Calculated properties

Calculations on Ta(CH3)2(a) + H(a) → Ta(CH3)(a) + CH4(a) on Al3Ta(110) (Al-terminated) with r2SCAN+rVV10//rev-vdW-DF2 (remark: this method puts whole depositions too far uphill) yield a reaction energy (each species adsorbed separately) of 0.06 eV.
With rev-vdW-DF2//r2SCAN+rVV10, we obtain for the reaction [C6H17N2Si]* + Ru(PhEt)(Et-chd) → [C6H17N2Si]Ru(PhEt)* + Et-chd (Ru(PhEt)(Et-chd) = (1-ethyl-1,4-cyclohexadiene)(ethylbenzene)ruthenium) at a full inhibitor layer of bis(dimethylamino)dimethylsilane (bound by SiMe2(NMe2)2 → SiC6H17N2* + ½ H2; 1.9 per nm²) on pristine Ru(0001) (1.57 nm² supercell) (remark: not checked against measurements) a reaction energy (from the separated reactants to the adsorbed products) of 1.20 eV.
Calculations on Al(CH3)3Cl* + MoO2Cl* → Al(CH3)2Cl* + MoO2(CH3)Cl* on Mo(111) with optB88-vdW//rev-vdW-DF2 (remark: this method puts whole depositions too far uphill) yield a reaction energy (each species adsorbed separately) of -1.00 eV.
Calculations on the reaction [C4H10O2Si]H* + MoO2Cl2 → [C4H10O2Si]MoO2Cl* + HCl at a full inhibitor layer of butyltrihydroxysilane (bound by Si(nBu)(OH)3 + H* → SiC4H11O2* + H2O; 2.8 per nm²), less one molecule per cell, on amorphous SiO2 with 4.1 OH per nm² (1.45 nm² cell) with r2SCAN+rVV10 (remark: not checked against measurements; one patch of a glass that a learned potential made; the separated products may be too high; the slab has a lower form) yield a reaction energy (from the separated reactants to the separated products) of -0.29 eV.
With optB88-vdW//rev-vdW-DF2, we obtain for BC* → B* + C* on CoSi2(111) (Si-terminated) (remark: not checked against measurements; the surface itself rearranges) a reaction energy (each species adsorbed separately) of 1.17 eV.
With optB88-vdW//rev-vdW-DF2, we obtain for CH2CH* → CH2C* + H* on Ni/Si-terminated NiSi(111) (remark: not checked against measurements) a reaction energy (each species adsorbed separately) of 0.43 eV.
With r2SCAN+rVV10, we obtain for the reaction Si-CH3 + H2O → Si-OH + CH4 of one molecule with one Si-CH3 bond in a-SiC:H with 42 at.% H (modeled as Si40C44H60) (for a single Si–C bond of 1.88 Å chosen as representative, the attacked Si having 1 H and 3 C nearest neighbours and the leaving C having 3 H and 1 Si, at 109°, 111° and 115° to the bond) (remark: this method missed its lab check on reaction energies; the glass is a bond-switching model) a reaction energy (from the free gas and the empty glass, with the by-product removed to the gas, negative if favourable) of -1.31 eV.
With r2SCAN+rVV10, we obtain for the reaction Hf-O + NH3 → Hf-NH2 + H-O of one molecule with one Hf-O bond in amorphous phase of HfO2 (one representative bond, d(Hf–O) = 2.04 Å, forming ∠Hf–O–Hf = 103° and 140°, attacked Hf bound to 6 O, leaving O to 3 Hf) (remark: this method missed its lab check on reaction energies; a learned potential made the glass; other bonds change too; the search is unsure in glasses with a metal; the attacked bond doesn't fully break; counted from a lower form of the glass) a reaction energy (from the free gas and the empty glass, negative if favourable) of 1.51 eV.
Calculations on the reaction SiH2* → SiH* + H* (decomposition of an adsorbed fragment; the group's H moves to a surface Si atom that is two bonds from its site) bridging the two atoms of one dimer (Si and Si) on otherwise uncovered Si(001)-2×1 surface, one Ge atom buried just below the reacting site (2.36 nm² surface cell) with r2SCAN+rVV10 (remark: not checked against measurements; the path was followed in a higher electronic state) yield a reaction energy of 0.06 eV.
Calculations on CH2CHCH* → CHCHCH* + H* on Al/Co-terminated CoAl(110) with rev-vdW-DF2 (remark: not checked against measurements) yield a reaction energy (each species adsorbed separately) of -0.19 eV.
With optB88-vdW//rev-vdW-DF2, we obtain for the reaction Al(C2H5)3* + ScCl3* → Al(C2H5)3Cl* + ScCl2* on Al/Sc-terminated Al3Sc(111) (remark: this method puts whole depositions too far uphill) a reaction energy (each species adsorbed separately) of 1.09 eV.
Calculations on the etch step O3(g) → 3 O (each on 3 W) (O3 breaking its O-O bond) on pristine W(110) surface (1.13 nm² surface cell) with rev-vdW-DF2//r2SCAN+rVV10 (remark: not checked against measurements) yield a reaction energy (from the separated reactants to the product) of -13.89 eV.
Calculations on dissociation of adsorbed CH2C(CH)C(CH2)CH2 into CH2C(C)C(CH2)CH2* and H* on Al-terminated RuAl(100) with r2SCAN+rVV10//rev-vdW-DF2 (remark: not checked against measurements) yield a reaction energy (each species adsorbed separately) of 0.62 eV.
With rev-vdW-DF2, we obtain for the loss of one ligand from Ir(acac)2* to give Ir(acac)* + acac* on Ir(111) (acac: acetylacetonate) (remark: this method puts whole depositions too far uphill) a reaction energy (each species adsorbed separately) of -0.17 eV.
With optB88-vdW//rev-vdW-DF2, we obtain for the reaction RhO(hfac)* → RhO* + hfac* on Rh(111) (hfac: hexafluoroacetylacetonate) (remark: this method puts whole depositions too far uphill) a reaction energy (each species adsorbed separately) of 0.61 eV.
Calculations on the reaction cyclo[CH(SiH)CHCHCHCH]* → cyclo[CH(Si)CHCHCHCH]* + H* on Si-terminated TiSi(210) (axes b < c < a) with r2SCAN+rVV10//rev-vdW-DF2 (remark: not checked against measurements) yield a reaction energy (each species adsorbed separately) of 0.24 eV.